DFT results

[transition-state theory on optB88-vdW//r²SCAN+rVV10] bare TiN(100) surface, reaction [C3H7O]* + MoO2Cl2 → Cl* + [C3H7O]MoO2Cl at a full inhibitor layer of isopropanol (bound by iPrOH → C3H7O* + ½ H2; 5.0 per nm²), less one molecule per cell,, 1.78 nm² cell, gas at 10 Pa (remark: not checked against measurements; in the adsorbed product the ligand only bridges to the surface; with estimated vibrations): log₁₀ of the net reaction rate per surface site (s⁻¹) at 250 °C, side reactions ignored = 4.2, log₁₀ of the net reaction rate per surface site (s⁻¹) at 400 °C, side reactions ignored = 4.1, log₁₀ of the net reaction rate per surface site (s⁻¹) at 550 °C, side reactions ignored = 3.7
[r²SCAN+rVV10] model of the native oxide film on cobalt, wurtzite CoO(0001) with bridging OH at a surface density of 5.7 nm⁻², reaction O-H* + Ru(EtCp)2 → O-Ru(EtCp)* + EtCpH (Ru(EtCp)2 = bis(ethylcyclopentadienyl)ruthenium) at a full inhibitor layer of 3-hexyne (bound by hexyne + H* → C6H11*; 2.8 per nm²), 1.40 nm² cell (remark: not checked against measurements; from a constrained structure, not a true saddle): energy of the transition state with respect to the separated reactants = 6.82 eV, Ea from the adsorbed state = 7.48 eV, shift of the transition-state energy by the inhibitor, inhibited less uninhibited surface, each at its best site = 5.98 eV
[optB88-vdW//r²SCAN+rVV10] amorphous Si3N4 with 4.3 NH2 and 4.3 NH per nm², carrying the product of RuCpEt(CO)2 → RuC9H10O2* (with new covalent bonds), reaction Ru(C5H5)Et(CO)2* + H2 → RuH(C5H5)(CO)2* + C2H6, 1.16 nm² cell (remark: not checked against measurements; its edge-sharing tetrahedra may be unusually reactive; one patch of a glass that a learned potential made; the reference surface relaxed to a lower form; the slab has a lower form): ΔE_rxn (separated reactants → adsorbed products) = 1.25 eV, reaction energy between isolated reactants and isolated products = 1.80 eV, ΔE, separated reactants → separated products, annealed surface = -0.65 eV, byproduct desorption energy, E_des = 0.55 eV
[transition-state theory on optB88-vdW//r²SCAN+rVV10] molybdenum (110) surface with an ordered (2×1) oxygen adlayer in three-fold hollows at half-monolayer coverage, reaction HfCp(NMe2)3 → C11H22HfN3* + H* (by C-H scission, on the surface's metal atoms; HfCp(NMe2)3 = (cyclopentadienyl)tris(dimethylamido)hafnium), 1.12 nm² cell, gas at 10 Pa (remark: r2SCAN+rVV10 missed its lab check on sticking probabilities; a lower path may exist; crowded by its periodic images; other bonds change too; with estimated vibrations): Arrhenius activation energy of the surface reaction starting from the adsorbed state at 250 °C = 0.55 eV, log10 of the surface reaction rate constant relative to the adsorbed state, k in s⁻¹, T = 250 °C = 9.4
[transition-state theory on rev-vdW-DF2//r²SCAN+rVV10] amorphous SiO2 with 4.1 OH per 100 Å² of surface, reaction [C6H5O]* + MoO2Cl2 → Cl* + [C6H5O]MoO2Cl at a full inhibitor layer of phenol (bound by phenol + OH* → C6H5O* + H2O; 4.1 per nm²), less one molecule per cell,, 1.45 nm² cell, gas at 10 Pa (remark: not checked against measurements; one patch of a glass that a learned potential made; the slab has a lower form; with estimated vibrations): log₁₀ of the net reaction rate per surface site (s⁻¹) at 250 °C, side reactions ignored = -14.8, log₁₀ of the net reaction rate per surface site (s⁻¹) at 400 °C, side reactions ignored = -11.7, log₁₀ of the net reaction rate per surface site (s⁻¹) at 550 °C, side reactions ignored = -9.7
[transition-state theory on r²SCAN+rVV10] amorphous HfO2 with 6.7 OH per 100 Å² of surface, reaction C6H4N3* + H* → benzotriazole at a full inhibitor layer of benzotriazole (bound by benzotriazole + OH* → C6H4N3* + H2O; 4.2 per nm²), 1.19 nm² cell (remark: this method missed its lab check on layers' densities and losses; one patch of a glass that a learned potential made): base-10 logarithm of the product desorption rate constant in s⁻¹ at 250 °C = 8.5
[transition-state theory on r²SCAN+rVV10] bare Cu(111), reaction Co(CO)3(NO) → Co(CO)2(NO)* + CO* at a full inhibitor layer of aniline (bound by aniline → C6H6N* + ½ H2; 5.4 per nm²), 1.48 nm² cell, gas at 10 Pa (remark: not checked against measurements; a surface atom is drawn up, over an unknown barrier; an unconfirmed saddle; the product can fall back, so it assumes a further step that takes 1 s; with estimated vibrations): log₁₀ of the net reaction rate per surface site (s⁻¹) at 150 °C, side reactions ignored = -38.8, log₁₀ of the net reaction rate per surface site (s⁻¹) at 250 °C, side reactions ignored = -33.8, log₁₀ of the net reaction rate per surface site (s⁻¹) at 350 °C, side reactions ignored = -30.5
[transition-state theory on optB88-vdW//r²SCAN+rVV10] clean Ru(10-10) surface, bis(ethylcyclopentadienyl)ruthenium adsorbed on a full inhibitor layer of aniline (bound by aniline → C6H6N* + ½ H2; 3.3 per nm²), less one molecule per cell,, 0.92 nm² cell, gas at 10 Pa (remark: not checked against measurements; crowded by its periodic images; its electronic state is in doubt; r2SCAN+rVV10's magnetism here may be an artefact; with estimated vibrations): log10 of the equilibrium fractional coverage by the intact molecule at 250 °C, ignoring reactions = -1.5